Simulation summary

1. wurtzite-structure AlN containing 25 at.% zinc and 25 at.% zirconium relative to total cations, zero stress, one Al₂₄Zn₁₂Zr₁₂N₄₈ SQS supercell, coherent switching path through the planar layered-hexagonal structure: GGA-PBEsol (remark: the same calculation in r2SCAN+rVV10 missed its lab check; real films switch at far lower fields) intrinsic coercive field from the path's steepest slope (forward) 12.1 MV/cm, intrinsic coercive field from the path's steepest slope (backward) 12.8 MV/cm
2. Ce-alloyed polar Pca2₁ HfO₂ with Ce on 6.25% of cation sites, film orientation (001), biaxial strain -2%, one Hf₃₀Ce₂O₆₄ SQS, switching path: uniform, via tetragonal: r²SCAN+rVV10 (remark: this method missed its lab check; real films switch at far lower fields) intrinsic coercive field from the path's steepest slope (forward) 17.6 MV/cm, intrinsic coercive field from the path's steepest slope (backward) 17.3 MV/cm
3. wz-GaN with a cation-site Y concentration of 33.3%, uniform switching path through layered-hexagonal, (0001) film, ε_biax = +1%, one quasirandom Ga₃₂Y₁₆N₄₈ cell: DFT-LDA (remark: the same calculation in r2SCAN+rVV10 missed its lab check; real films switch at far lower fields) intrinsic coercive field from the path's steepest slope (forward) 25.3 MV/cm, intrinsic coercive field from the path's steepest slope (backward) 25.5 MV/cm
4. Ti-alloyed polar Pca2₁ HfO₂ with Ti on 6.25% of cation sites, (001) film, -1% biaxial strain, Hf₃₀Ti₂O₆₄ SQS cell, homogeneous polarization switching with polar and spacer layers interchanged: GGA-PBEsol (remark: the same calculation in r2SCAN+rVV10 missed its lab check; real films switch at far lower fields) intrinsic coercive field from the path's steepest slope (forward) 17.9 MV/cm, intrinsic coercive field from the path's steepest slope (backward) 18.7 MV/cm
5. Mg-doped wurtzite ZnO with Mg on 25% of cation sites, filling adjacent (0001) planes one after another, stress: 0, cell: Zn₃₆Mg₁₂O₄₈, polarization switching: homogeneous, path: via layered hexagonal: GGA-PBEsol (remark: the same calculation in r2SCAN+rVV10 missed its lab check; real films switch at far lower fields) intrinsic coercive field from the path's steepest slope (forward) 14.8 MV/cm, intrinsic coercive field from the path's steepest slope (backward) 14.8 MV/cm
6. wz-GaN with a cation-site Y concentration of 16.7%, uniform switching path through layered-hexagonal, (0001) film, ε_biax = 0%, one quasirandom Ga₄₀Y₈N₄₈ cell: GGA-PBEsol (remark: the same calculation in r2SCAN+rVV10 missed its lab check; real films switch at far lower fields) intrinsic coercive field from the path's steepest slope (forward) 34.7 MV/cm, intrinsic coercive field from the path's steepest slope (backward) 34.9 MV/cm
7. polar orthorhombic (Pca21) ZrO2 with Sn on 25% of the cation sites, stress-free, one quasi-random Zr24Sn8O64 cell, uniform polarization reversal with the polar and spacer layers swapping roles: GGA-PBEsol (remark: the same calculation in r2SCAN+rVV10 missed its lab check; real films switch at far lower fields) intrinsic coercive field from the path's steepest slope (forward) 4.9 MV/cm, intrinsic coercive field from the path's steepest slope (backward) 6.1 MV/cm
8. polar orthorhombic (Pca21) Hf0.5Zr0.5O2 with Si on 6.25% of the cation sites, (111) film at 0% biaxial strain, one quasi-random Hf15Zr15Si2O64 cell, uniform polarization reversal with oxygen crossing the cation planes, through Pbcm: DFT-LDA (remark: the same calculation in r2SCAN+rVV10 missed its lab check; real films switch at far lower fields) intrinsic coercive field from the path's steepest slope (forward) 17.9 MV/cm, intrinsic coercive field from the path's steepest slope (backward) 23.0 MV/cm
9. La-doped ferroelectric HfO₂ (Pca21, 6.25% cation substitution, 1.56% of O sites vacant for charge compensation) with dopants filling adjacent (001) cation planes one after another, zero stress, Hf₃₀La₂O₆₃ supercell, homogeneous polarization switching via the tetragonal phase: r2SCAN meta-GGA (remark: the same calculation in r2SCAN+rVV10 missed its lab check; the tetragonal structure is distorted; real films switch at far lower fields) intrinsic coercive field from the path's steepest slope (forward) 19.2 MV/cm, intrinsic coercive field from the path's steepest slope (backward) 8.5 MV/cm
10. layer-ordered wurtzite GaN with Sc on 33.3% of cation sites, all in every second (0001) cation layer, stress: 0, cell: Ga₃₂Sc₁₆N₄₈, polarization switching: homogeneous, path: via layered hexagonal: GGA-PBEsol (remark: the same calculation in r2SCAN+rVV10 missed its lab check; real films switch at far lower fields) intrinsic coercive field from the path's steepest slope (forward) 22.2 MV/cm, intrinsic coercive field from the path's steepest slope (backward) 22.2 MV/cm
11. wurtzite GaN with La on 16.7% of the cation sites, (0001) film at +3% biaxial strain, one quasi-random Ga40La8N48 cell, uniform polarization reversal through the layered hexagonal structure: r²SCAN+rVV10 (remark: this method missed its lab check; real films switch at far lower fields) intrinsic coercive field from the path's steepest slope (forward) 31.8 MV/cm, intrinsic coercive field from the path's steepest slope (backward) 31.6 MV/cm
12. polar orthorhombic (space group No. 29) HfO₂ co-substituted with Y (6.25% of cation sites) and Ti (3.12% of cation sites) plus compensating O-site vacancies (1.56% of O sites), zero external stress, single Hf₂₉Y₂TiO₆₃ SQS cell, concerted ferroelectric switching via tetragonal geometry: GGA-PBEsol (remark: the same calculation in r2SCAN+rVV10 missed its lab check; the tetragonal structure is distorted; real films switch at far lower fields) intrinsic coercive field from the path's steepest slope (forward) 13.3 MV/cm, intrinsic coercive field from the path's steepest slope (backward) 17.0 MV/cm
13. wurtzite AlN with Zn on 6.25% of the cation sites and compensating vacancies on 2.08% of the N sites, zero stress, one Al₄₅Zn₃N₄₇ SQS supercell, coherent switching path through the planar layered-hexagonal structure: r²SCAN+rVV10 (remark: this method missed its lab check; real films switch at far lower fields) intrinsic coercive field from the path's steepest slope (forward) 28.9 MV/cm, intrinsic coercive field from the path's steepest slope (backward) 28.6 MV/cm
14. polar orthorhombic (space group No. 29) HfO₂ co-substituted with Y (6.25% of cation sites) and Si (3.12% of cation sites) plus compensating O-site vacancies (1.56% of O sites), zero external stress, single Hf₂₉Y₂SiO₆₃ SQS cell, concerted ferroelectric switching via tetragonal geometry: GGA-PBEsol (remark: the same calculation in r2SCAN+rVV10 missed its lab check; real films switch at far lower fields) intrinsic coercive field from the path's steepest slope (forward) 11.1 MV/cm, intrinsic coercive field from the path's steepest slope (backward) 8.2 MV/cm
15. polar orthorhombic (space group No. 29) ZrO₂ co-substituted with Gd (6.25% of cation sites) and Si (3.12% of cation sites) plus compensating O-site vacancies (1.56% of O sites), zero external stress, single Zr₂₉Gd₂SiO₆₃ SQS cell, concerted ferroelectric switching via tetragonal geometry: GGA-PBEsol (remark: the same calculation in r2SCAN+rVV10 missed its lab check; real films switch at far lower fields) intrinsic coercive field from the path's steepest slope (forward) 9.1 MV/cm, intrinsic coercive field from the path's steepest slope (backward) 6.1 MV/cm
16. Pca2_1 HfO₂:W with 12.5% W and 6.25% charge-compensating vacancies, both on the cation sublattice, stress-free, one SQS (Hf₂₆W₄O₆₄), homogeneous switching, polar layers become spacers and spacers become polar: GGA-PBEsol (remark: the same calculation in r2SCAN+rVV10 missed its lab check; real films switch at far lower fields) intrinsic coercive field from the path's steepest slope (forward) 11.3 MV/cm, intrinsic coercive field from the path's steepest slope (backward) 8.1 MV/cm
17. Pca2₁ ZrO₂, (001) film, ε_biax = 0%, homogeneous ferroelectric switching, layer-swapping path (polar to spacer, spacer to polar): DFT-LDA (remark: the same calculation in r2SCAN+rVV10 missed its lab check; real films switch at far lower fields) intrinsic coercive field from the path's steepest slope (forward) 11.1 MV/cm, intrinsic coercive field from the path's steepest slope (backward) 11.0 MV/cm
18. Pca2₁ Hf₀.₅Zr₀.₅O₂, (111) layer under equibiaxial strain of +1%, one Hf₁₆Zr₁₆O₆₄ special quasi-random cell, domain-wall-free switching through Pbcm with oxygen displaced across the cation layers: r²SCAN+rVV10 (remark: this method missed its lab check; real films switch at far lower fields) intrinsic coercive field from the path's steepest slope (forward) 15.9 MV/cm, intrinsic coercive field from the path's steepest slope (backward) 16.1 MV/cm
19. polar orthorhombic (Pca21) Hf0.5Zr0.5O2 with Y on 6.25% of the cation sites, Gd on 6.25% of the cation sites and compensating vacancies on 3.12% of the O sites, stress-free, one quasi-random Hf14Zr14Y2Gd2O62 cell, uniform polarization reversal with oxygen crossing the cation planes, through Pbcm: GGA-PBEsol (remark: the same calculation in r2SCAN+rVV10 missed its lab check; real films switch at far lower fields) intrinsic coercive field from the path's steepest slope (forward) 22.1 MV/cm, intrinsic coercive field from the path's steepest slope (backward) 26.9 MV/cm
20. wurtzite AlN with Mg on 25% of the cation sites and Ta on 12.5% of the cation sites, stress-free, one quasi-random Al30Mg12Ta6N48 cell, uniform polarization reversal through the layered hexagonal structure: r²SCAN+rVV10 (remark: this method missed its lab check; real films switch at far lower fields) intrinsic coercive field from the path's steepest slope (forward) 13.1 MV/cm, intrinsic coercive field from the path's steepest slope (backward) 11.8 MV/cm
21. Pca2₁ Hf₀.₂₅Zr₀.₇₅O₂, zero external stress, single Zr₂₄Hf₈O₆₄ SQS cell, concerted ferroelectric switching via tetragonal geometry: DFT-LDA (remark: the same calculation in r2SCAN+rVV10 missed its lab check; real films switch at far lower fields) intrinsic coercive field from the path's steepest slope (forward) 12.9 MV/cm, intrinsic coercive field from the path's steepest slope (backward) 12.8 MV/cm
22. wurtzite-type AlN doped with beryllium on 8.33% of the cation sites and oxygen on 8.33% of the anion sites, zero stress, one Al₄₄Be₄N₄₄O₄ SQS supercell, coherent switching path through the planar layered-hexagonal structure: r2SCAN meta-GGA (remark: the same calculation in r2SCAN+rVV10 missed its lab check; real films switch at far lower fields) intrinsic coercive field from the path's steepest slope (forward) 31.7 MV/cm, intrinsic coercive field from the path's steepest slope (backward) 30.8 MV/cm
23. wz-AlN with a cation-site Gd concentration of 8.33%, uniform switching path through layered-hexagonal, (0001) film, ε_biax = -1%, one quasirandom Al₄₄Gd₄N₄₈ cell: r²SCAN+rVV10 (remark: this method missed its lab check; real films switch at far lower fields) intrinsic coercive field from the path's steepest slope (forward) 40.4 MV/cm, intrinsic coercive field from the path's steepest slope (backward) 40.3 MV/cm
24. polar orthorhombic (space group No. 29) HfO₂ with Sn on 3.12% of cation sites and uncompensated V_O on 3.12% of the O sublattice, 0 GPa, one Hf₃₁SnO₆₂ quasirandom supercell, spatially uniform +P to −P switching, cross-plane oxygen motion through Pbcm: GGA-PBEsol (remark: the same calculation in r2SCAN+rVV10 missed its lab check; real films switch at far lower fields) intrinsic coercive field from the path's steepest slope (forward) 21.8 MV/cm, intrinsic coercive field from the path's steepest slope (backward) 15.6 MV/cm